DFT results

We ran r2SCAN ΔSCF on r2SCAN+rVV10 geometries on a surface O atom (bonded to Ga and In, and to Ta of the adsorbate; 0.4 Å below the adsorbate-free surface's top heavy atom) beside the adsorbed product of the step O-Ta(NMe2)4* + H2O → O-Ta(NMe2)3(OH)* + HNMe2 (earlier: Ta(NMe2)5 binds at O-H and loses NMe2 as HNMe2) on am-InGaZnO4 with a surface OH concentration of 6.9 per nm² (coverage 0.86 per nm²) (remark: its lab check passed, but had no case like this; one small patch, and a learned potential made the glass; the surface is metastable, as it has a lower form; the product may have lower forms) and found that its binding energy Eb of the oxygen 1s level with respect to the vacuum level of the surface without adsorbates (calibrated to one measured line) is 534.83 eV, its O 1s relative binding energy (substrate line set to zero) is 0.28 eV, its ΔBE_initial(O 1s) vs. substrate peak is 0.16 eV and its O 1s core-level shift from the substrate line (final-state part only) is 0.12 eV. When the F-Ge pair (FO–GeLa) in hexagonal lanthanum oxide (charge +1, spin 1/2, on the O site with 6 La at a mean 2.73 Å, about Cs symmetry, nucleus: O with 1 Ge at 1.93 Å and 3 La at 2.50 to 2.58 Å, 1.93 Å from the atom with the most spin, mean of 2 alike) is calculated with HSE06 (remark: this charge is never the stable one), the PAW-sphere p spin population of the atom is 0.103 electrons. We ran PBEsol on the band of the Si-O stretch of O bonded to Hf and Si (mixed with the Hf-O stretch of O bonded to Hf and Si; one mode per cell) at the reacting site after the step O-Hf(C5H5)(NMe2)2* → O-HfH(C5H5)(NMe2)* + MeN=CH2 (earlier: HfCp(NMe2)3 binds at O-H and loses NMe2 as HNMe2) on (101) surface of α-cristobalite SiO2 with 4.9 Q³ silanols/nm² (1.6 nm² cell) (remark: such values missed their lab check in r2SCAN+rVV10; the product may have lower forms) and found that its ν̃_harm is 1025 1/cm. We ran r2SCAN on a Ga atom (with a share of the trapped electrons; neighbours O at 1.88, 1.88 and 1.93 Å; nearest metal Ga at 2.47 Å; 1.5 Å from the defect) at an O vacancy with one H 2.8 Å away (charge -1; as H on metal; the missing O was bonded to 3 Ga; the metals nearest to the vacant site are Ga at 1.5 Å, Ga at 1.7 Å, Ga at 2.2 Å, Ga at 3.2 Å and Ga at 3.3 Å) in amorphous In-Ga-O with In:Ga = 1:5 (remark: not checked against measurements; a learned potential made the glass; metals trap two of the electrons, and in HSE06 such forms are almost never as stable as charge +1; without the cell's charged background, about 0.2 eV higher per unit of positive charge; with the core hole its sign may differ) and found that its initial-state gallium 1s core-electron binding energy minus its mean value in the film without defects is -0.07 eV and its initial-state gallium 1s core-electron binding energy minus that of the same atom without the defect is 0.08 eV. When the Hf-Ti pair (HfAl–TiAl) in wurtzite aluminum nitride (#186) (charge -1, spin 3/2, about C1 symmetry, nucleus: Al with 4 N at 1.80 to 1.91 Å, 3.2 Å from the atom with the most spin) is calculated with DD-PBE0 on HSE06 geometries (remark: the ground state is unsure), the aluminum-27 nuclear quadrupole coupling eQV_zz/h is 4.36 MHz and the local spin population from Voronoi analysis is 0.015 electrons. We ran r2SCAN with half a core hole on an O atom (neighbours Ga at 1.83 Å (which has 4 O), Ga at 1.91 Å (4 O), Zn at 2.00 Å (5 O); 2.59 Å from the defect) at an O vacancy (charge 0; the missing O was bonded to 3 Ga; nearest metals Ga at 1.5 Å, Ga at 1.8 Å, Ga at 2.4 Å, Zn at 3.2 Å and Ga at 3.5 Å) in amorphous Ga-Zn-O with Ga:Zn = 5:1 (1 eV broadening, energy scale calibrated to ZnO's measured peak) (remark: such values missed their lab check; a learned potential made the glass) and found that its O K-edge XAS peak position (5th of 5 peaks) is 547.0 eV. We ran ωB97X-D3(BJ) on gaseous WF5(NiPr2)⁺ (doublet, cation of: (diisopropylamido)pentafluorotungsten) (remark: the ion is at best metastable) and found that its maximum Hirshfeld atomic spin population for F is 0.02 and its Hirshfeld α−β spin population on the diisopropylamido ligand is 0.92. We ran r2SCAN ΔSCF on an O atom (neighbours Zn at 1.96 Å (which has 4 O), Zn at 2.01 Å (4 O), Zn at 2.02 Å (4 O), In at 2.13 Å (5 O)) in amorphous In-Zn-O with In:Zn = 1:2 (defect-free, quenched sample 6) (remark: not checked against measurements; a learned potential made the glass) and found that its O 1s chemical shift in binding energy, referenced to the average of all O sites in the defect-free film is 0.33 eV.